Calculated properties

non-crystalline InGaZnO4 formed by cooling at 3 kelvin per picosecond, O atom (bonded to 1 In and 2 Ga at 1.79 to 2.25 Å), sample 3, generated by quenching, no defect introduced / HSE06 on r2SCAN geometries (remark: such values missed their lab check; a learned potential made the glass) / ¹⁷O QCC (C_Q) 5.19 MHz
titanium aluminide [P4/mmm, #123], one P atom captured by the Al monovacancy, P adjacent to 8 Ti and 4 Al / r²SCAN (remark: run without spin, though r2SCAN would give the crystal moments) / q_Bader(P) -1.84 e / volume of the P atom's Bader basin 22.9 Å³
one V adatom on free-standing monolayer h-BN with a four-atom hole (one N and its three neighbours) whose 6 rim atoms are replaced by O, as-landed position, N_sheet = 68 with PBC / HSE06+rVV10 on r2SCAN+rVV10 geometries / HOMO energy relative to the vacuum level on the atom's side -2.90 eV / lowest unoccupied eigenvalue aligned to the electrostatic vacuum potential on the atom's side -1.67 eV
adsorbate-free Cu (111) facet, C atom (bonded to H and 2 C; one of 5 alike) of intact adsorbed aniline, θ = 1.14 nm⁻² / PBEsol ΔSCF on r2SCAN+rVV10 geometries (remark: its lab check passed, but had no case like this) / C 1s BE (vs. EF, one-point calibration to experiment) 284.58 eV
amorphous indium gallium zinc oxide with an atomic ratio of In:Ga:Zn = 1:3:2, Zn atom (neighbours O at 1.89, 1.94 and 1.99 Å; H at 1.68 Å; nearest metal Ga at 3.16 Å; 1.68 Å from the defect) at an O vacancy holding one H (charge 0; as H on metal; the missing O was bonded to 2 Ga and 1 Zn; nearest metals Ga at 1.6 Å, Ga at 1.9 Å, Zn at 2.2 Å, Ga at 3.2 Å and Ga at 3.3 Å) / LAK on r2SCAN geometries (remark: not checked against measurements; a learned potential made the glass; the isotropic part lacks core polarization; this form is never the stable one in HSE06) / isotropic ⁶⁷Zn hyperfine coupling constant 71.4 MHz / ⁶⁷Zn hyperfine principal value (smallest in magnitude) 64.4 MHz / ⁶⁷Zn hyperfine coupling Ayy (intermediate-magnitude principal value) 66.2 MHz / largest-magnitude principal component of the zinc-67 hyperfine interaction 83.7 MHz
cobalt disilicide [Fm-3m, #225], shear displacement of 1/2[1-10] across the (111) slip plane, slip between atomic layers 1.57 Å apart, 2% in-plane biaxial tension / PBEsol on r2SCAN geometries (remark: not checked against measurements) / unstable SFE with out-of-plane relaxation only 1618 mJ/m²
In in place of one Si atom 2.5 Å below the Si-terminated tetragonal WSi2(112) surface / rev-vdW-DF2 (remark: this method missed its lab check on pure metals; metastable, as a structure with a displaced host atom lies over 1 eV lower) / substitution energy E_sub with InH3 gas minus 3/2 H2 as the In reservoir and solid Si as the Si reservoir 0.49 eV / impurity segregation energy, E(this site) − E(same site type 4.4 Å deep) 0.26 eV
adsorbate-free Ru (0001) facet, surface Ru atom (bonded to 9 Ru, and to Si of the adsorbate; level with the adsorbate-free surface's top heavy atom; one of 3 alike) beside the adsorbed product of the step SiH2Cl* → SiH2* + Cl* (earlier: SiH2Cl2 dissociates at its bond to Cl), θ = 0.99 nm⁻² / RPBE ΔSCF on r2SCAN+rVV10 geometries (remark: its lab check passed, but had no case like this; two H had left the Si atom beforehand, which the equation doesn't show; the product may have lower forms) / Ru 3d5/2 BE (vs. EF, one-point calibration to experiment) 279.63 eV / Ru 3d5/2 binding energy shift relative to the substrate peak -0.37 eV
bare Ru(0001) versus bare amorphous Al2O3, initial uptake of RuO4 with no inhibitor, precursor at 10 Pa / transition-state theory on r2SCAN+rVV10 (no better than guessing on published processes) (remark: this method missed its lab check on sticking probabilities; first steps on ideal surfaces, not a film's selectivity; one patch of a glass that a learned potential made; this approach missed its lab check on selectivity; uptake on Ru(0001) may be too high) / log10 of the uptake rate on Ru(0001) over that on bare Al2O3 (150 °C) 0.0
the aqueous equilibrium [RuF2(OH)2(H2O)2] + HF ⇌ [RuF3(OH)(H2O)2] + H2O / PBE0-D3(BJ)/SMD//B3LYP-D4 with 12 explicit outer waters (remark: not checked against measurements, and ωB97M-V/SMD's mean absolute error on binding constants is 1.8 log units) / log K value for the reaction at 25 °C -1.1
the aqueous cleavage of the Ge-O bond of Ge(OH)3-OSi(OH)3 (a cluster model of SiGe's oxide) by H3PO4, 3 further explicit waters, etchant at 1 mol/L, associative path / ωB97M-V/C-PCM//B3LYP-D4 (remark: this method missed its lab check) / G(reactant complex) − G(separated reactants) at 25 °C -2.1 kJ/mol / relative Gibbs energy of TS1 (Ge-O formation, 25 °C, separated reactants taken as zero) 36.2 kJ/mol / Gibbs free energy at 25 °C of adduct intermediate Int1 referenced to the infinitely separated reactants 9.2 kJ/mol / Gibbs energy ΔG of transition state 2 (transfer of hydrogen) relative to the infinitely separated reactants at 25 °C 35.7 kJ/mol / Gibbs free energy of the second intermediate (adduct) relative to the separated reactants at 25 °C 29.3 kJ/mol / TS3 free energy vs. free reactants (Ge-O bond rupture, 25 °C) 33.9 kJ/mol
α-cristobalite SiO2(101) with 4.9 single silanols per nm², reaction O-Mo(NtBu)2(NMe2)* + H2S → O-Mo(NtBu)2(SH)* + HNMe2 (co-reactant's ligand exchange; following O-H* + Mo(NtBu)2(NMe2)2 → O-Mo(NtBu)2(NMe2)* + HNMe2; the grafted Mo is bonded to one O of the surface), 1.63 nm² cell / r2SCAN+rVV10 / zero-point correction to the activation barrier (from an intermediate) 0.02 eV / ZPE(TS) − ZPE(separated reactants) 0.02 eV / ZPE contribution to the adsorption energy of the precursor state before reaction 0.07 eV / ZPE(separated products) − ZPE(separated reactants) 0.12 eV
CO adsorbed on IrAl(110) exposing both Al and Ir atoms / detailed balance with unit sticking on optB88-vdW//rev-vdW-DF2 (remark: the same calculation in rev-vdW-DF2 missed its lab check on binding energies) / log10 of the thermal desorption rate constant k_des in s⁻¹ at 200 °C -5.8 / log10 of the thermal desorption rate constant k_des in s⁻¹ at 300 °C -2.1 / log10 of the thermal desorption rate constant k_des in s⁻¹ at 400 °C 0.6
TiN [Fm-3m], under a constant hydrostatic tension of 2 GPa, in tension along [111], other stresses relaxed, stress and strain counted from the hydrostatic state / GGA-PBEsol (remark: past the first instability in r2SCAN) / true tensile stress σ at ε = 45% 105.9 GPa / true tensile stress σ at ε = 47.5% 104.0 GPa
tetragonal (P42/nmc) ZrO2 doped with 6.25 at.% Ti (cation basis), fully relaxed, single Zr30Ti2O64 SQS / r2SCAN+rVV10 / effective coordination number around Ti 4.2 / average bond length of Ti 1.889 angstrom / effective coordination number around Zr 6.6 / average bond length of Zr 2.148 angstrom / effective coordination number around O 3.1 / average bond length of O 2.127 angstrom
gaseous BiMe2(OSiMe3) / PBE0-D3(BJ) / molecular dipole moment 1.99 D / E(HOMO) -6.77 eV / theoretical HOMO-LUMO energy gap 6.00 eV / zero-point vibrational energy 488.8 kJ/mol / standard absolute molar entropy, 298 K 526 J/(mol K) / strongest IR band position (harmonic) 951 1/cm
reaction Al(N(CH3)2)(CH3)* → Al(CH3)* + N(CH3)2* on Mo(110) / harmonic transition-state theory on r2SCAN+rVV10//rev-vdW-DF2 (remark: the same calculation in rev-vdW-DF2 missed its lab check on barriers) / decadic logarithm of the forward rate coefficient in s⁻¹ at 200 °C 9.1 / decadic logarithm of the forward rate coefficient in s⁻¹ at 300 °C 9.7 / decadic logarithm of the forward rate coefficient in s⁻¹ at 400 °C 10.1 / log10 of the reverse rate constant in s⁻¹ at 300 °C, per site at unit coverages 7.2
ZrPtSi [Pnma, #62], at the r2SCAN equilibrium geometry, lattice constants ordered b < a < c / r2SCAN + spin-orbit coupling (remark: its Fermi surface is small, so slight doping could change this greatly) / ballistic conductance per unit area across the (111) plane 0.0547 ×10¹⁵ S/m²
gaseous InCl(NMe3)⁺, doublet, cation of: chloro(trimethylamine)indium / ωB97X-D3(BJ) / zero-point energy correction 3.397 eV
bare (110) face of tungsten, reaction HfCl4 → HfCl3* + Cl* at a full inhibitor layer of 1,3-diisopropylimidazol-2-ylidene (bound by IiPr → C9H15N2* + ½ H2; 1.3 per nm²), 10 Pa gas pressure, 1.48 nm² cell / transition-state theory on optB88-vdW//r2SCAN+rVV10 (remark: not checked against measurements; the product can fall back, so it assumes a further step that takes 1 s; with estimated vibrations) / log10 of the net rate per site in s⁻¹ at 150 °C, for this reaction in the absence of competing ones 1.6 / log10 of the net rate per site in s⁻¹ at 250 °C, for this reaction in the absence of competing ones 1.4 / log10 of the net rate per site in s⁻¹ at 350 °C, for this reaction in the absence of competing ones 1.2
gaseous SiH2FBr, name: bromofluorosilane / binary-encounter-Bethe (BEB) theory on Hartree-Fock orbitals with an ωB97M-V threshold (remark: not checked against measurements) / maximum total EI cross section 7.93 Å² / electron energy at the ionization cross section maximum 73 eV
an isolated pair of neutral B and Rb atoms, lowest electronic state found, classical scattering by the repulsive part of the potential, by centre-of-mass energy / scalar-relativistic Hartree-Fock (remark: not checked against measurements) / transport cross-section σtr at E = 100 eV 2.60 Å² / transport cross-section σtr at E = 300 eV 1.36 Å² / transport cross-section σtr at E = 1000 eV 0.585 Å² / transport cross-section σtr at E = 3000 eV 0.236 Å²
Ca-doped, O-deficient tetragonal HfO2 (P42/nmc) with Ca on 6.25% of cation sites and compensating vacancies on 3.12% of O sites, epitaxially strained to the (001) plane of the polar phase at +2% biaxial strain, in its own lowest-energy orientation, single Hf30Ca2O62 SQS / HSE06 on r2SCAN+rVV10 geometries (remark: not checked against measurements; the tetragonal cell is distorted, and is tetragonal only on average) / theoretical electronic band gap (counting any defect levels) 5.92 eV
the reaction SiHCl2* → SiCl2* + H* on Si-terminated NbSi2(10-12) / rev-vdW-DF2 (remark: this method missed its lab check) / Ea from the adsorbed reactant 0.28 eV